DFT results

With r²SCAN+rVV10, we obtain for R-3m HgIn(10-14)/I-4 ZnIn2Se4(100) a shortest distance across the interface of 2.69 Å and a potential step due to the interface dipole of -1.06 eV.